Calculated properties

Crystal, Space group, Case, Functional, Remark, Result
SrLaFeWO6, "P21/m, #11", -, r2SCAN+U, -, bulk modulus 141 GPa
Fe2W2O9, "R-3c, #167", -, r²SCAN, -, computed electronic band gap 1.4 eV
CaY2S4, "P2/m, #10", (111) face, r2SCAN+rVV10, -, surface energy γ 0.6 J m⁻²
VPt2Al3, "R-3m, #166", -, r²SCAN, the magnetic order is undecided, largest atomic magnetic moment 2.16 μB; saturation magnetization 0.10 T; spin polarization ratio at the Fermi energy (absolute value) 3 %
TlCuCd3Zn7Co2S13, "Cm, #8", -, r²SCAN, -, calculated density 4.75 g/cm³; energy relative to competing phases 45 meV atom⁻¹; cohesive energy per atom 3.25 eV atom⁻¹
Y2Co3Ru, "R-3m, #166", (20-25) face, r²SCAN, -, workfunction 3.2 eV
Co2ZnSi, "Fm-3m, #225", (331) face, r²SCAN, -, surface energy γ 2.0 J m⁻²
YPSe3, "P21, #4", -, r2SCAN+rVV10, -, heat of formation -1.1 eV atom⁻¹
LaZnSiSb, "P1, #1", -, r2SCAN+rVV10, -, calculated density 5.63 g/cm³; energy relative to competing phases 96 meV atom⁻¹; cohesive energy per atom 4.06 eV atom⁻¹; density of states at the Fermi level 0.12 per eV per atom
Nb2FeB2, "P4/mbm, #127", -, r²SCAN, -, "largest atomic magnetic moment 2.34 μB; saturation magnetization 0.00 T; spin polarization ratio at the Fermi energy (absolute value) 0.00 %; lowest energy among non-FM spin configurations, referenced to FM -50 meV per magnetic atom"
ScBe4C2N, "R3m, #160", -, the RPA on formation and cohesion (on r2SCAN's orbitals), -, formation energy E_f at the RPA level -0.75 eV atom⁻¹; E_coh (RPA) 5.21 eV atom⁻¹
CsRbKAuPb3Sn, "Pc, #7", temperature: 300, HSE06, -, "lattice thermal conductivity along the c axis at 300 K (BTE, HSE06) 0.19 W m⁻¹ K⁻¹"
CaMgRh2O5, "Pmc21, #26", -, r²SCAN, -, net magnetic moment μ 0.0 μB per atom
SnNbO3F, "Pna21, #33", -, HSE06, -, cell volume per atom 18 A^3/atom
Cu2MgSiTe4, "R-3m, #166", -, r2SCAN+rVV10, -, calculated density 6.40 g/cm³; energy relative to competing phases 185 meV atom⁻¹; cohesive energy per atom 3.27 eV atom⁻¹; density of states at the Fermi level 0.60 per eV per atom
Si3S7, P1, -, r2SCAN+rVV10, -, computed direct band gap 3.05 eV
Co2BeGe, "P-6m2, #187", "(10-11) face, alternative slab cut", r²SCAN, -, surface energy γ 1.2 J m⁻²
W2Fe3Si, "P63/mmc, #194", -, r²SCAN, -, net magnetic moment μ 1.2 μB per atom
BaNi2Cl6, "Fd-3m, #227", -, r2SCAN+U, -, net magnetic moment μ 0.0 μB per atom
FeBSe3, "Pnma, #62", -, r2SCAN+rVV10, -, cell volume per atom 34 A^3/atom
SrTi3O4, "P21, #4", -, r2SCAN+U, -, calculated density 4.83 g/cm³; energy relative to competing phases 122 meV atom⁻¹
V2CuSn, "P4/mmm, #123", -, r²SCAN, -, calculated density 7.71 g/cm³; energy relative to competing phases 173 meV atom⁻¹; cohesive energy per atom 4.08 eV atom⁻¹; density of states at the Fermi level 0.44 per eV per atom
NbSeF2, "P4/mmm, #123", -, r2SCAN+rVV10, -, heat of formation -2.2 eV atom⁻¹
CuHfVO5, P21/c, -, r²SCAN, -, saturation magnetization 0.00 T
K2Li2Ti3Te6, R-3m, -, r²SCAN, -, heat of formation -1.0 eV atom⁻¹
CrIr2Ag, P4/mmm, -, r²SCAN, -, cell volume per atom 15 A^3/atom
YMgAuO3, "P3m1, #156", -, r²SCAN, -, heat of formation -2.6 eV atom⁻¹
Li3Sc5W12Si16, P1, -, PBEsol, -, heat of formation -0.5 eV atom⁻¹
SrPtAs2O5, "Pnma, #62", -, r²SCAN, -, calculated density 5.45 g/cm³; energy relative to competing phases 39 meV atom⁻¹; cohesive energy per atom 4.77 eV atom⁻¹
CuTiTeO5, "P-1, #2", -, r2SCAN+rVV10, -, heat of formation -1.8 eV atom⁻¹
TiPtCu2, "P42/mnm, #136", -, r²SCAN, -, cell volume per atom 13 A^3/atom
SrRuSi, P4/nmm, -, r²SCAN, -, computed electronic band gap 0.0 eV